Calculated properties

RbHgCrF6 (P312) was studied in r2SCAN+U shifted to the HSE06 gap, where its ordinary index no at 589 nm (E ⊥ c) equals 1.53 and its index of refraction along c at a wavelength of 589 nm equals 1.47. tetragonal SnVSbO6 (#102) was studied in r2SCAN+U shifted to the HSE06 gap, where its ordinary index no at 589 nm (E ⊥ c) equals 2.03 and its index of refraction along c at a wavelength of 589 nm equals 2.15. Within r2SCAN shifted to the HSE06 gap, orthorhombic disilver sulfide (Ag2S) (#63) is found to have a refractive index along the a axis at 589 nm of 3.29, a refractive index n along [010] at λ = 589 nm of 3.13 and an index of refraction along c at a wavelength of 589 nm of 2.89. In experiments on Ag2S (P21/c), the refractive index is 3.55 (at 589 nm). CaH4P2O8 (P-1) was studied in r2SCAN shifted to the HSE06 gap, where its principal refractive index at 589 nm (37° from b) equals 1.56, its principal refractive index at 589 nm (19° from a) equals 1.60 and its principal refractive index at 589 nm (53° from b) equals 1.61. K3AgMn2Cl8 (P-3m1) was studied in r2SCAN+U+rVV10 shifted to the HSE06 gap, where its ordinary index no at 589 nm (E ⊥ c) equals 1.68 and its index of refraction along c at a wavelength of 589 nm equals 1.73. Within r2SCAN shifted to the HSE06 gap, HTT lanthanum copper oxide is found to have an ordinary index no at 589 nm (E ⊥ c) of 2.44 and an index of refraction along c at a wavelength of 589 nm of 2.13. Within r2SCAN shifted to the HSE06 gap, monoclinic Ca2AlSbO6 (#14) is found to have a refractive index n for 589 nm light polarised at 22° to the c axis of 1.88, a refractive index n along [010] at λ = 589 nm of 1.88 and a principal refractive index at 589 nm (13° from a) of 1.89. Within r2SCAN+U shifted to the HSE06 gap, monoclinic Ca4Mn3AlO10 (#6) is found to have a refractive index n along [010] at λ = 589 nm of 2.22, a principal refractive index at 589 nm (14° from a) of 2.23 and a refractive index n for 589 nm light polarised at 12° to the c axis of 2.35. Fr4Pd(PO4)2 (P-1) was studied in r2SCAN shifted to the HSE06 gap, where its principal refractive index at 589 nm (45° from a) equals 1.66, its refractive index n for 589 nm light polarised at 36° to the c axis equals 1.67 and its principal refractive index at 589 nm (51° from b) equals 1.79. monoclinic Hg2Mn3O8 (#12) was studied in r2SCAN+U shifted to the HSE06 gap, where its refractive index at 589 nm nearly normal to the bc plane equals 2.61, its refractive index n along [010] at λ = 589 nm equals 2.68 and its refractive index n for 589 nm light polarised at 8° to the c axis equals 2.75. Within r2SCAN shifted to the HSE06 gap, α-BiB3O6 (C2) is found to have a principal refractive index at 589 nm (4° from b) of 1.78, a principal refractive index at 589 nm (52° from a) of 1.80 and a refractive index n for 589 nm light polarised at 37° to the c axis of 1.91. Within r2SCAN+U shifted to the HSE06 gap, orthorhombic Mg6NiFeO8 (#47) is found to have a refractive index along the a axis at 589 nm of 1.86, a refractive index n along [010] at λ = 589 nm of 1.86 and an index of refraction along c at a wavelength of 589 nm of 1.87.